Computed values

Rb2K2ZnBi2 in R-3m, #166 was studied in GGA-PBEsol, where its ρ equals 3.833 g/cm^3, its ⟨d_NN⟩ equals 3.176 angstrom, its cell parameter a equals 6.161 angstrom, its c-axis lattice parameter equals 28.96 angstrom and its average nearest-neighbor distance at the 6-coordinate Rb site equals 3.779 angstrom. Within r²SCAN+D3(BJ), Hf2SnS4Te2 in P3m1, #156 is found to have a ρ of 6.255 g/cm^3, a ⟨d_NN⟩ of 2.634 angstrom, a cell parameter a of 3.748 angstrom, a c-axis lattice parameter of 18.75 angstrom and an average nearest-neighbor distance at the 3-coordinate Sn site of 2.601 angstrom. SrMgLi2Ga2 in P-3m1, #164 was studied in r²SCAN, where its ρ equals 3.307 g/cm^3, its ⟨d_NN⟩ equals 2.824 angstrom, its cell parameter a equals 4.564 angstrom, its c-axis lattice parameter equals 7.385 angstrom and its average nearest-neighbor distance at the 7-coordinate Li site equals 2.761 angstrom. Within r²SCAN, HfIr in P4/mmm, #123 is found to have a ρ of 17.89 g/cm^3, a ⟨d_NN⟩ of 2.834 angstrom, a cell parameter a of 3.079 angstrom, a c-axis lattice parameter of 3.628 angstrom and an average nearest-neighbor distance at the 12-coordinate Hf site of 2.916 angstrom. MgMo5S8 in F-43m, #216 was studied in r²SCAN, where its ρ equals 4.873 g/cm^3, its ⟨d_NN⟩ equals 2.324 angstrom, its cell parameter a equals 10.12 angstrom and its average nearest-neighbor distance at the 4-coordinate S site equals 2.444 angstrom. SnTiO3 in I4/m, #87 was studied in r²SCAN, where its ρ equals 4.954 g/cm^3, its ⟨d_NN⟩ equals 1.897 angstrom, its cell parameter a equals 12.39 angstrom, its c-axis lattice parameter equals 3.750 angstrom and its average nearest-neighbor distance at the 5-coordinate Sn site equals 2.408 angstrom. Within rVV10, C10H12N2Se4 in P-1, #2 is found to have a ρ of 2.366 g/cm^3, a ⟨d_NN⟩ of 1.233 angstrom, a cell parameter a of 5.796 angstrom, a lattice parameter b of 7.614 angstrom, a c-axis lattice parameter of 8.281 angstrom and an average Se-site bond length (first coordination sphere) of 1.931 angstrom. CaNi2Pd2Pb6 in Amm2 was studied in r²SCAN, where its ρ equals 10.72 g/cm^3, its ⟨d_NN⟩ equals 2.833 angstrom, its cell parameter a equals 4.374 angstrom, its lattice parameter b equals 7.929 angstrom, its c-axis lattice parameter equals 14.41 angstrom and its average Pb-site bond length (first coordination sphere) equals 3.154 angstrom. Within GGA-PBEsol, Fe4CuAl5 in P4/mmm, #123 is found to have a ρ of 5.958 g/cm^3, a ⟨d_NN⟩ of 2.460 angstrom, a cell parameter a of 2.872 angstrom, a c-axis lattice parameter of 14.25 angstrom and an average nearest-neighbor distance at the 8-coordinate Cu site of 2.564 angstrom. BaRh3Cd2 in P6/mmm, #191 was studied in r²SCAN, where its ρ equals 9.057 g/cm^3, its ⟨d_NN⟩ equals 2.819 angstrom, its cell parameter a equals 5.736 angstrom, its c-axis lattice parameter equals 4.317 angstrom and its average nearest-neighbor distance at the 6-coordinate Cd site equals 2.721 angstrom. Within HSE, K2MgZrSe3S in C2/m, #12 (C2/m site ordering, fraction of unlike pairs = 50%) is found to have a ρ of 3.761 g/cm^3, a ⟨d_NN⟩ of 2.799 angstrom, a cell parameter a of 13.70 angstrom, a lattice parameter b of 7.943 angstrom, a c-axis lattice parameter of 8.771 angstrom and an angle between the a and c axes of the conventional cell of 121.1 °. GeO2 in I41/amd, #141 was studied in GGA-PBEsol, where its ρ equals 5.508 g/cm^3, its ⟨d_NN⟩ equals 1.878 angstrom, its cell parameter a equals 3.722 angstrom, its c-axis lattice parameter equals 9.106 angstrom and its average nearest-neighbor distance at the 6-coordinate Ge site equals 1.895 angstrom. Experimentally, GeO2 (tetragonal, P42/mnm) has a density of 6.239 g/cm³ (298 K).